{"formula": "BiCuSn", "sg": "F-43m", "xc": "DFT-r2SCAN", "shear modulus (Hill average) [GPa]": 14.79, "Young's modulus (Hill average) [GPa]": 41.31, "elastic constant C11 [GPa]": 127.4, "elastic constant C12 [GPa]": 36.36, "elastic constant C44 [GPa]": 5.30, "Poisson's ratio (Hill average)": 0.397}
{"formula": "Au2Ca2La", "sg": "P4/mbm", "xc": "DFT-PBEsol", "shear modulus (Hill average) [GPa]": 20.30, "Young's modulus (Hill average) [GPa]": 53.76, "elastic constant C11 [GPa]": 82.18, "elastic constant C12 [GPa]": 46.26, "elastic constant C13 [GPa]": 39.79, "elastic constant C33 [GPa]": 55.32}
{"formula": "GaLa2Pd5Pt", "sg": "Cm", "xc": "MACE-MPA-0 (machine-learned potential)", "shear modulus (Hill average) [GPa]": 33.51, "Young's modulus (Hill average) [GPa]": 90.85, "highest zone-centre vibration of the computed cell [cm⁻¹]": 241.4, "energy of mixing from La2Pt6Ga and La2Pd6Ga in the C2/m structure [meV/atom]": -5.385, "Poisson's ratio (Hill average)": 0.355, "longitudinal speed of sound in a polycrystal [km/s]": 3.837}
{"formula": "Rh8W", "sg": "I4/mmm", "xc": "PET-OMAD-S (machine-learned potential)", "shear modulus (Hill average) [GPa]": 169.8, "Young's modulus (Hill average) [GPa]": 424.0, "elastic constant C11 [GPa]": 526.5, "elastic constant C12 [GPa]": 120.1, "elastic constant C13 [GPa]": 198.3, "elastic constant C33 [GPa]": 446.4}
{"formula": "Co3Fe", "sg": "I4/mmm", "xc": "PET-OMat-S (machine-learned potential)", "shear modulus (Hill average) [GPa]": 76.88, "Young's modulus (Hill average) [GPa]": 202.3, "elastic constant C11 [GPa]": 235.8, "elastic constant C12 [GPa]": 160.5, "elastic constant C13 [GPa]": 154.7, "elastic constant C33 [GPa]": 237.4}
{"formula": "CNOTi6", "sg": "P42nm", "xc": "MACE-MPA-0 (machine-learned potential)", "shear modulus (Hill average) [GPa]": 100.8, "Young's modulus (Hill average) [GPa]": 259.8, "highest zone-centre vibration of the computed cell [cm⁻¹]": 605.9, "Poisson's ratio (Hill average)": 0.288}
{"formula": "ordered Li3PTe3.5Se0.5", "sg": "Pm", "xc": "PET-OMat-S (machine-learned potential)", "shear modulus (Hill average) [GPa]": 7.25, "Young's modulus (Hill average) [GPa]": 19.37, "highest zone-centre vibration of the computed cell [cm⁻¹]": 374.8, "Poisson's ratio (Hill average)": 0.335, "longitudinal speed of sound in a polycrystal [km/s]": 2.778, "transverse speed of sound in a polycrystal [km/s]": 1.383}
{"formula": "Ti4Pd4Zn", "sg": "I4/mmm", "xc": "PET-OMat-S (machine-learned potential)", "shear modulus (Hill average) [GPa]": 37.71, "Young's modulus (Hill average) [GPa]": 103.5, "elastic constant C11 [GPa]": 206.8, "elastic constant C12 [GPa]": 83.97, "elastic constant C13 [GPa]": 121.8, "elastic constant C33 [GPa]": 146.2}
{"formula": "CsK2AsO4", "sg": "I-42m", "xc": "SevenNet-l3i5 (machine-learned potential)", "shear modulus (Hill average) [GPa]": 10.30, "Young's modulus (Hill average) [GPa]": 27.79, "elastic constant C11 [GPa]": 62.91, "elastic constant C12 [GPa]": 16.11, "elastic constant C13 [GPa]": 25.93, "elastic constant C33 [GPa]": 29.73}
{"formula": "O4TiV", "sg": "Pca21", "xc": "MACE-MPA-0 (machine-learned potential)", "shear modulus (Hill average) [GPa]": 67.00, "Young's modulus (Hill average) [GPa]": 176.9, "Poisson's ratio (Hill average)": 0.320}
{"formula": "ordered Ti5Ta0.5Nb0.5Sb2", "sg": "I-42m", "xc": "PET-MAD-S 1.6 (machine-learned potential)", "shear modulus (Hill average) [GPa]": 45.41, "Young's modulus (Hill average) [GPa]": 121.1, "highest zone-centre vibration of the computed cell [cm⁻¹]": 305.5, "energy of mixing from Ti5TaSb2 and Ti5NbSb2 in the P-4m2 structure [meV/atom]": -0.464, "Poisson's ratio (Hill average)": 0.334, "longitudinal speed of sound in a polycrystal [km/s]": 4.999}
{"formula": "ordered Al1.5Ga0.5SSe2", "sg": "P1", "xc": "PET-MAD-S 1.6 (machine-learned potential)", "shear modulus (Hill average) [GPa]": 22.11, "Young's modulus (Hill average) [GPa]": 54.15, "highest zone-centre vibration of the computed cell [cm⁻¹]": 486.0, "energy of mixing from Ga2SSe2 and Al2SSe2 in the Imm2 structure [meV/atom]": 0.856, "Poisson's ratio (Hill average)": 0.224, "longitudinal speed of sound in a polycrystal [km/s]": 4.143}
{"formula": "Ag3AuIn8", "sg": "P422", "xc": "PET-OMat-S (machine-learned potential)", "shear modulus (Hill average) [GPa]": 9.34, "Young's modulus (Hill average) [GPa]": 26.48, "highest zone-centre vibration of the computed cell [cm⁻¹]": 141.0, "energy of mixing from AgIn2 and AuIn2 in the I4/mcm structure [meV/atom]": -3.740, "Poisson's ratio (Hill average)": 0.417, "longitudinal speed of sound in a polycrystal [km/s]": 2.779}
{"formula": "AuCo2Cu2Hf3", "sg": "Ama2", "xc": "PET-OMat-S (machine-learned potential)", "shear modulus (Hill average) [GPa]": 52.04, "Young's modulus (Hill average) [GPa]": 139.2, "highest zone-centre vibration of the computed cell [cm⁻¹]": 216.8, "energy of mixing from Hf3Co2Au3 and Hf3Co2Cu3 in the P-62m structure [meV/atom]": -9.604, "Poisson's ratio (Hill average)": 0.338, "longitudinal speed of sound in a polycrystal [km/s]": 4.091}
{"formula": "Co2NiTa", "sg": "R-3m", "xc": "EAM (force field)", "shear modulus (Hill average) [GPa]": 79.11, "Young's modulus (Hill average) [GPa]": 211.9, "elastic constant C11 [GPa]": 344.6, "elastic constant C12 [GPa]": 178.3, "elastic constant C13 [GPa]": 146.7, "elastic constant C33 [GPa]": 344.4}
{"formula": "PtV3Zr2", "sg": "P63/mmc", "xc": "MACE-MPA-0 (machine-learned potential)", "shear modulus (Hill average) [GPa]": 44.50, "Young's modulus (Hill average) [GPa]": 120.4, "elastic constant C11 [GPa]": 192.3, "elastic constant C12 [GPa]": 114.3, "elastic constant C13 [GPa]": 100.5, "elastic constant C33 [GPa]": 216.2}
{"formula": "VCoSi", "sg": "R-3m", "xc": "SevenNet-0 (machine-learned potential)", "shear modulus (Hill average) [GPa]": 41.38, "Young's modulus (Hill average) [GPa]": 116.0, "elastic constant C11 [GPa]": 230.3, "elastic constant C12 [GPa]": 177.9, "elastic constant C13 [GPa]": 173.1, "elastic constant C33 [GPa]": 249.1}
{"formula": "C4Hf3Si2W3", "sg": "P3m1", "xc": "MACE-MPA-0 (machine-learned potential)", "shear modulus (Hill average) [GPa]": 115.7, "Young's modulus (Hill average) [GPa]": 296.3, "elastic constant C11 [GPa]": 363.7, "elastic constant C12 [GPa]": 150.8, "elastic constant C13 [GPa]": 163.1, "elastic constant C33 [GPa]": 339.1}
{"formula": "Co4Fe3Mn5Si4", "sg": "P-43m", "xc": "PET-OMat-S (machine-learned potential)", "shear modulus (Hill average) [GPa]": 110.6, "Young's modulus (Hill average) [GPa]": 286.1, "highest zone-centre vibration of the computed cell [cm⁻¹]": 368.1, "energy of mixing from Mn2CoSi and Fe2CoSi in the F-43m structure [meV/atom]": -13.33, "Poisson's ratio (Hill average)": 0.293, "longitudinal speed of sound in a polycrystal [km/s]": 7.126}
{"formula": "MgCd3Te4", "sg": "P-43m", "xc": "MACE-MPA-0+D3(BJ) (machine-learned potential)", "shear modulus (Hill average) [GPa]": 10.81, "Young's modulus (Hill average) [GPa]": 29.64, "elastic constant C11 [GPa]": 45.62, "elastic constant C12 [GPa]": 34.82, "elastic constant C44 [GPa]": 17.14, "Poisson's ratio (Hill average)": 0.371}
{"formula": "InPd7", "sg": "I4/mmm", "xc": "MACE-MPA-0 (machine-learned potential)", "shear modulus (Hill average) [GPa]": 45.85, "Young's modulus (Hill average) [GPa]": 124.0, "elastic constant C11 [GPa]": 174.8, "elastic constant C12 [GPa]": 118.1, "elastic constant C13 [GPa]": 126.6, "elastic constant C33 [GPa]": 167.7}
{"formula": "BiInRh", "sg": "F-43m", "xc": "MACE-MPA-0 (machine-learned potential)", "shear modulus (Hill average) [GPa]": 20.77, "Young's modulus (Hill average) [GPa]": 56.21, "elastic constant C11 [GPa]": 98.88, "elastic constant C12 [GPa]": 46.34, "elastic constant C44 [GPa]": 17.73, "Poisson's ratio (Hill average)": 0.353}
{"formula": "MnCoNi2", "sg": "I4/mmm", "xc": "PET-OMat-S (machine-learned potential)", "shear modulus (Hill average) [GPa]": 80.45, "Young's modulus (Hill average) [GPa]": 205.5, "elastic constant C11 [GPa]": 200.2, "elastic constant C12 [GPa]": 134.5, "elastic constant C13 [GPa]": 119.5, "elastic constant C33 [GPa]": 238.8}
{"formula": "AgAuPd2Pt7", "sg": "Cm", "xc": "EAM (force field)", "shear modulus (Hill average) [GPa]": 58.14, "Young's modulus (Hill average) [GPa]": 162.2, "highest zone-centre vibration of the computed cell [cm⁻¹]": 182.0, "energy of mixing from Pd2Au8Ag and Pd2Pt8Ag in the C2/m structure [meV/atom]": 50.16, "Poisson's ratio (Hill average)": 0.395, "longitudinal speed of sound in a polycrystal [km/s]": 4.216}
{"formula": "GeMg2O4", "sg": "P-3m1", "xc": "PBEsol0", "shear modulus (Hill average) [GPa]": 69.35, "Young's modulus (Hill average) [GPa]": 175.2, "elastic constant C11 [GPa]": 186.1, "elastic constant C12 [GPa]": 78.12, "elastic constant C13 [GPa]": 65.87, "elastic constant C33 [GPa]": 353.5, "experimental value": "GeMg2O4 (spinel, Fd-3m): shear modulus 110 GPa (single crystal, 298 K)"}
{"formula": "In3Ni", "sg": "P42/mnm", "xc": "PET-OMat-S (machine-learned potential)", "shear modulus (Hill average) [GPa]": 18.70, "Young's modulus (Hill average) [GPa]": 50.69, "elastic constant C11 [GPa]": 88.82, "elastic constant C12 [GPa]": 45.65, "elastic constant C13 [GPa]": 48.74, "elastic constant C33 [GPa]": 66.70}
{"formula": "PtTi2Zr3", "sg": "Cmmm", "xc": "EAM (force field)", "remark": "doubtful: it relaxed to a cell whose proportions differ from the given one's by over 8%", "shear modulus (Hill average) [GPa]": 27.62, "Young's modulus (Hill average) [GPa]": 76.99, "highest zone-centre vibration of the computed cell [cm⁻¹]": 248.6, "energy of mixing from Ti5Pt and Zr5Pt in the Cmmm structure [meV/atom]": -99.05, "Poisson's ratio (Hill average)": 0.394, "longitudinal speed of sound in a polycrystal [km/s]": 4.487}
{"formula": "Ga3K2NaTe6", "sg": "C2/m", "xc": "PET-MAD-S 1.6 (machine-learned potential)", "shear modulus (Hill average) [GPa]": 12.14, "Young's modulus (Hill average) [GPa]": 32.18, "highest zone-centre vibration of the computed cell [cm⁻¹]": 176.9, "Poisson's ratio (Hill average)": 0.325, "longitudinal speed of sound in a polycrystal [km/s]": 3.075, "transverse speed of sound in a polycrystal [km/s]": 1.565}
{"formula": "AgAl6", "sg": "I4/mmm", "xc": "EAM (force field)", "shear modulus (Hill average) [GPa]": 27.30, "Young's modulus (Hill average) [GPa]": 73.99, "elastic constant C11 [GPa]": 123.9, "elastic constant C12 [GPa]": 60.82, "elastic constant C13 [GPa]": 70.77, "elastic constant C33 [GPa]": 114.1}
{"formula": "Hg3S2Te", "sg": "Cc", "xc": "PET-OMAD-S (machine-learned potential)", "shear modulus (Hill average) [GPa]": 13.58, "Young's modulus (Hill average) [GPa]": 37.35, "Poisson's ratio (Hill average)": 0.375, "longitudinal speed of sound in a polycrystal [km/s]": 2.946, "transverse speed of sound in a polycrystal [km/s]": 1.319, "elastic Debye temperature [K]": 145.7}
{"formula": "AsGa3NSb", "sg": "Cm", "xc": "PET-OMAD-S (machine-learned potential)", "shear modulus (Hill average) [GPa]": 39.74, "Young's modulus (Hill average) [GPa]": 101.7, "Poisson's ratio (Hill average)": 0.279, "longitudinal speed of sound in a polycrystal [km/s]": 4.688, "transverse speed of sound in a polycrystal [km/s]": 2.595, "elastic Debye temperature [K]": 318.7}
{"formula": "As6MoNb3", "sg": "Cm", "xc": "PET-OMAD-S (machine-learned potential)", "shear modulus (Hill average) [GPa]": 62.49, "Young's modulus (Hill average) [GPa]": 155.4, "highest zone-centre vibration of the computed cell [cm⁻¹]": 308.8, "energy of mixing from Mo2As3 and Nb2As3 in the C2/m structure [meV/atom]": -5.023, "Poisson's ratio (Hill average)": 0.243, "longitudinal speed of sound in a polycrystal [km/s]": 4.938}